First-principles data

the reaction Ir(Me-amd)(CO)2* → Ir(CO)2* + Me-amd* on Ir(111) precovered with 6.2 CH3 per nm² (1.61 nm² cell, Me-amd: N,N'-dimethylacetamidinate) was studied in harmonic transition-state theory on RPBE//rev-vdW-DF2 (remark: a lower path may have been missed; the saddle is mainly another motion than the bond's breaking; may be too fast, as any rise to the separated fragments isn't counted; the reactant is unbound in this method, so this means little), where its log10 k_fwd (s⁻¹) at 200 °C equals -9.1, its log10 k_fwd (s⁻¹) at 300 °C equals -5.5 and its log10 k_fwd (s⁻¹) at 400 °C equals -3.0.
Within harmonic transition-state theory on r2SCAN+rVV10//rev-vdW-DF2, bond cleavage in Mo(NH3)P(PF3)* yielding Mo(NH3)(PF3)* and P* on the Mo/N-terminated (001) facet of β-phase Mo2N (remark: the same calculation in rev-vdW-DF2 missed its lab check on barriers) is found to have a log10 k_fwd (s⁻¹) at 200 °C of 3.8, a log10 k_fwd (s⁻¹) at 300 °C of 5.4, a log10 k_fwd (s⁻¹) at 400 °C of 6.5 and a log10 of the reverse reaction rate per site in s⁻¹ at unit coverages and 300 °C of 10.1.
the reaction Hf(N(CH3)2)3N* + H* → Hf(N(CH3)2)2N* + HN(CH3)2* on Hf/N-terminated HfN(100) was studied in harmonic transition-state theory on optB88-vdW//rev-vdW-DF2 (remark: the same calculation in rev-vdW-DF2 missed its lab check on barriers; a much lower path may exist), where its base-10 logarithm of the per-site forward rate constant in s⁻¹ at 200 °C and unit coverages equals -12.4, its base-10 logarithm of the per-site forward rate constant in s⁻¹ at 300 °C and unit coverages equals -8.0, its base-10 logarithm of the per-site forward rate constant in s⁻¹ at 400 °C and unit coverages equals -4.9 and its log10 of the reverse reaction rate per site in s⁻¹ at unit coverages and 300 °C equals 1.2.
Within harmonic transition-state theory on r2SCAN+rVV10//rev-vdW-DF2, the surface reaction CHC(O)CHCO_ads → CC(O)CHCO_ads + H_ads on single-crystal Rh(100) (remark: the same calculation in rev-vdW-DF2 missed its lab check on barriers) is found to have a log10 k_fwd (s⁻¹) at 200 °C of 7.3, a log10 k_fwd (s⁻¹) at 300 °C of 8.5, a log10 k_fwd (s⁻¹) at 400 °C of 9.3 and a log10 of the reverse reaction rate per site in s⁻¹ at unit coverages and 300 °C of 6.7.
Within harmonic transition-state theory on r2SCAN+rVV10//rev-vdW-DF2, H atom transfer from adsorbed CH3CH2CH2N(CH3)CH3 to the Al-terminated Ni2Al3(10-11) surface, leaving CH3CHCH2N(CH3)CH3* (remark: the same calculation in rev-vdW-DF2 missed its lab check on barriers) is found to have a log10 k_fwd (s⁻¹) at 200 °C of 2.9, a log10 k_fwd (s⁻¹) at 300 °C of 4.5, a log10 k_fwd (s⁻¹) at 400 °C of 5.6, a log10 of the reverse reaction rate per site in s⁻¹ at unit coverages and 300 °C of -2.0 and a log10 of the reaction probability per incident gas molecule at 300 °C of -3.1.
the reaction Ni(CH2CHCH2)(Cp)* → Ni(Cp)* + CH2CHCH2* on Ni/Si-terminated NiSi(111) precovered with 2.6 Si per nm² (lateral cell area: 1.16 nm²) was studied in harmonic transition-state theory on rev-vdW-DF2 (remark: this method missed its lab check on clean surfaces' barriers; may be too fast, as any rise to the separated fragments isn't counted), where its log10 k_fwd (s⁻¹) at 200 °C equals 7.7, its log10 k_fwd (s⁻¹) at 300 °C equals 8.7 and its log10 k_fwd (s⁻¹) at 400 °C equals 9.4.
the reaction Ti(NH2)Cp2* + H* → Ti(NH2)(Cp)* + CpH* on N/Ti-terminated TiN(100) was studied in harmonic transition-state theory on optB88-vdW//rev-vdW-DF2 (remark: the same calculation in rev-vdW-DF2 missed its lab check on barriers; the saddle is only one stage's, and another may be higher; the barrier may be far too high, as the path may not begin at the reactant's lowest pose; DFT didn't follow the whole path), where its base-10 logarithm of the per-site forward rate constant in s⁻¹ at 200 °C and unit coverages equals 0.3, its base-10 logarithm of the per-site forward rate constant in s⁻¹ at 300 °C and unit coverages equals 2.4, its base-10 logarithm of the per-site forward rate constant in s⁻¹ at 400 °C and unit coverages equals 3.9 and its log10 of the reverse reaction rate per site in s⁻¹ at unit coverages and 300 °C equals 5.0.
the elementary step CHOH* → COH* + H* on the Al/Cu-terminated θ-CuAl2(101) surface was studied in harmonic transition-state theory on optB88-vdW//rev-vdW-DF2 (remark: the same calculation in rev-vdW-DF2 missed its lab check on barriers), where its log10 k_fwd (s⁻¹) at 200 °C equals 1.7, its log10 k_fwd (s⁻¹) at 300 °C equals 3.8, its log10 k_fwd (s⁻¹) at 400 °C equals 5.3 and its log10 of the reverse reaction rate per site in s⁻¹ at unit coverages and 300 °C equals 6.5.
MoCl5* → MoCl4* + Cl* on Si-terminated Mo3Si(110) with 7.4 Cl nm⁻² preadsorbed (lateral cell area: 1.35 nm²) was studied in harmonic transition-state theory on r2SCAN+rVV10//rev-vdW-DF2 (remark: the same calculation in rev-vdW-DF2 missed its lab check on clean surfaces' barriers; the layer rearranges into a higher form than its reference, and a lower one may exist; may be too fast, as any rise to the separated fragments isn't counted), where its log10 k_fwd (s⁻¹) at 200 °C equals -3.0, its log10 k_fwd (s⁻¹) at 300 °C equals -0.8, its log10 k_fwd (s⁻¹) at 400 °C equals 0.8 and its log₁₀ of the reaction probability per gas-surface collision at 300 °C, without blocking by the layer equals -7.8.
the dissociation of adsorbed CH3CH to adsorbed CH3 and CH on Sc/Si-terminated ScSi(010) (c < a < b setting) was studied in harmonic transition-state theory on r2SCAN+rVV10//rev-vdW-DF2 (remark: the same calculation in rev-vdW-DF2 missed its lab check on barriers), where its log10 k_fwd (s⁻¹) at 200 °C equals 3.3, its log10 k_fwd (s⁻¹) at 300 °C equals 5.0, its log10 k_fwd (s⁻¹) at 400 °C equals 6.2 and its log10 of the reverse reaction rate per site in s⁻¹ at unit coverages and 300 °C equals -0.9.
Within harmonic transition-state theory on r2SCAN+rVV10//rev-vdW-DF2, the surface dissociation step Co(CH2CHCH2)* + * → Co(CH2CHCH)* + H* on Co/Si-terminated CoSi2(110) (remark: the same calculation in rev-vdW-DF2 missed its lab check on barriers; the surface itself rearranges) is found to have a log10 k_fwd (s⁻¹) at 200 °C of 6.9, a log10 k_fwd (s⁻¹) at 300 °C of 8.0, a log10 k_fwd (s⁻¹) at 400 °C of 8.7 and a log10 of the reverse reaction rate per site in s⁻¹ at unit coverages and 300 °C of 7.4.
H atom transfer from adsorbed CH3CHCH to the Al-terminated NiAl(100) surface, leaving CH2CHCH* was studied in harmonic transition-state theory on optB88-vdW//rev-vdW-DF2 (remark: the same calculation in rev-vdW-DF2 missed its lab check on barriers), where its log10 k_fwd (s⁻¹) at 200 °C equals 3.5, its log10 k_fwd (s⁻¹) at 300 °C equals 5.1, its log10 k_fwd (s⁻¹) at 400 °C equals 6.3 and its log10 of the reverse reaction rate per site in s⁻¹ at unit coverages and 300 °C equals 0.0.